Simulation summary

## VCu3 (space group Pm-3m), at the lattice parameters of VIr3
MVS results
density of states N(E) averaged over approximately EF ± 0.2 eV: 0.546 states/eV per atom
mean Fermi velocity ⟨vF⟩: 4.182 10⁵ m/s
degree of spin polarisation around EF: -3.00 %
largest local spin magnetic moment μ_spin: 2.329 μB

## Mo2CrN (space group P63/mmc)
r²SCAN results
density of states N(E) averaged over approximately EF ± 0.2 eV: 0.592 states/eV per atom
degree of spin polarisation around EF: 50.25 %
largest local spin magnetic moment μ_spin: 3.105 μB

## Nb3WCo2Si4 (space group C2)
r²SCAN results
density of states N(E) averaged over approximately EF ± 0.2 eV: 0.505 states/eV per atom
G_Hill: 144.7 GPa
Young's modulus (Voigt–Reuss–Hill average): 360.4 GPa
Hill-averaged Poisson ratio: 0.245
polycrystalline longitudinal sound velocity: 7.149 km s⁻¹
S-wave velocity of the polycrystalline material: 4.154 km s⁻¹

## Ir2PtPd (space group P4/mmm), at the lattice parameters of Ir2PtNi
GGA-PBEsol results
density of states N(E) averaged over approximately EF ± 0.2 eV: 1.047 states/eV per atom
mean Fermi velocity ⟨vF⟩: 4.347 10⁵ m/s

## VPd5As (space group P4/mmm)
PBEsol+SOC results
density of states N(E) averaged over approximately EF ± 0.2 eV: 0.836 states/eV per atom
largest local spin magnetic moment μ_spin: 1.584 μB
largest magnitude of the atomic orbital moment μL: 0.025 μB

## Ga3PAs2 (space group Immm), at the lattice parameters of In3PAs2
DFT-LDA results
density of states N(E) averaged over approximately EF ± 0.2 eV: 0.632 states/eV per atom

## C2CuN2Se2 (space group C2/m), at 0.5 GPa
rVV10 results
remark: doubtful
density of states N(E) averaged over approximately EF ± 0.2 eV: 0.380 states/eV per atom
largest local spin magnetic moment μ_spin: 0.000 μB

## Ba5In (space group P4/mmm), -1% uniaxial strain along [100]
r²SCAN results
density of states N(E) averaged over approximately EF ± 0.2 eV: 1.425 states/eV per atom
E_strain: 0.436 meV atom⁻¹
σ_uniaxial (tensile > 0): -0.211 GPa

## Ti3MoCo3Al (space group P-6m2)
r²SCAN results
density of states N(E) averaged over approximately EF ± 0.2 eV: 0.852 states/eV per atom

## Pt2Pb3Se3Te2 (space group R-3m)
r²SCAN results
density of states N(E) averaged over approximately EF ± 0.2 eV: 0.416 states/eV per atom

## RhAl2 (space group I4/mmm)
mTASK results
density of states N(E) averaged over approximately EF ± 0.2 eV: 0.236 states/eV per atom
mean Fermi velocity ⟨vF⟩: 7.137 10⁵ m/s

## PdNiSn2 (space group P4mm), under biaxial strain of +1.5% in the (001) plane
DFT-LDA results
density of states N(E) averaged over approximately EF ± 0.2 eV: 0.420 states/eV per atom
mean Fermi velocity ⟨vF⟩: 5.615 10⁵ m/s

## In4BiS3 (space group I4/mmm)
r²SCAN+D3(BJ)-ATM+SOC results
density of states N(E) averaged over approximately EF ± 0.2 eV: 0.355 states/eV per atom

## Sc5CoGa4 (space group P4/mmm), under biaxial strain of -3% in the (001) plane
GGA-PBEsol results
density of states N(E) averaged over approximately EF ± 0.2 eV: 0.484 states/eV per atom
degree of spin polarisation around EF: 0.17 %
largest local spin magnetic moment μ_spin: 0.707 μB
MAE per atom (> 0 for easy axis): 0.000 meV atom⁻¹
Ku: -0.002 MJ/m³
local orbital moment on the most magnetic species: 0.031 μB

## Cu2RhCo4Ni (space group P4/mmm), at the lattice parameters of Ir2RhCo4Ni
rVV10 results
density of states N(E) averaged over approximately EF ± 0.2 eV: 1.572 states/eV per atom
degree of spin polarisation around EF: -76.14 %
largest local spin magnetic moment μ_spin: 1.804 μB
local orbital moment on the most magnetic species: 0.128 μB

## CsCrO2 (space group Fd-3m)
GGA-PBEsol results
density of states N(E) averaged over approximately EF ± 0.2 eV: 0.465 states/eV per atom
degree of spin polarisation around EF: 99.97 %
second-order elastic constant C11: 79.53 GPa
second-order elastic constant C12: 86.07 GPa
second-order elastic constant C44: 30.05 GPa
largest local spin magnetic moment μ_spin: 2.338 μB

## ZrNi2Si2 (space group I4/mmm), +2.25% shear, axes [100] and [001]
r²SCAN results
density of states N(E) averaged over approximately EF ± 0.2 eV: 0.546 states/eV per atom
E_strain: 2.227 meV atom⁻¹
shear stress: 2.347 GPa

## Cu5CoPd3Pt (space group Pmm2)
vdW-DF2 results
density of states N(E) averaged over approximately EF ± 0.2 eV: 0.733 states/eV per atom
degree of spin polarisation around EF: -41.58 %
largest local spin magnetic moment μ_spin: 1.736 μB

## AuCuZn4 (space group C2/m)
rev-vdW-DF2 results
density of states N(E) averaged over approximately EF ± 0.2 eV: 0.207 states/eV per atom

## TaWN (space group P4/nmm)
OFR2 results
density of states N(E) averaged over approximately EF ± 0.2 eV: 0.260 states/eV per atom

## Y2Fe2In (space group Cmmm), under biaxial strain of -1.6% in the (010) plane
r²SCAN+rVV10 results
density of states N(E) averaged over approximately EF ± 0.2 eV: 0.801 states/eV per atom
E_strain: 5.117 meV atom⁻¹
mean biaxial stress (tension positive): -2.543 GPa

## HfNi2Si2 (space group I4/mmm), +1.5% uniaxial strain parallel to [100]
LAK results
density of states N(E) averaged over approximately EF ± 0.2 eV: 0.479 states/eV per atom

## IrNi7 (space group Fm-3m)
DFT-LDA results
density of states N(E) averaged over approximately EF ± 0.2 eV: 1.883 states/eV per atom
degree of spin polarisation around EF: -41.55 %
largest local spin magnetic moment μ_spin: 0.726 μB

## SiGe (space group I-4m2), at the lattice parameters of SiSn
revTPSS results
density of states N(E) averaged over approximately EF ± 0.2 eV: 0.462 states/eV per atom
mean Fermi velocity ⟨vF⟩: 11.48 10⁵ m/s